DFT results

* AuC$_{12}$F$_{23}$ [P1]: rev-vdW-DF2 enthalpy of formation -1.09 eV atom⁻¹